Computed values

bare m-HfO₂(1̄11) surface, surface Hf atom (bonded to 6 O, and to O of the adsorbate; 1.0 Å below the adsorbate-free surface's top heavy atom; one of 2 alike) beside intact adsorbed acetylacetone (enol), adsorption density 0.76 nm⁻²; r2SCAN ΔSCF on r2SCAN+rVV10 geometries (remark: its lab check passed, but had no case like this; at best metastable, as a reacted form is lower; less sure for a transition metal in a compound); core-level Hf 4f7/2 binding-energy shift (relative to the substrate's own line): 0.06 eV; initial-state part of the Hf 4f7/2 shift (relative to the substrate's own line): -0.05 eV; final-state (screening) part of the Hf 4f7/2 shift (relative to the substrate's own line): 0.11 eV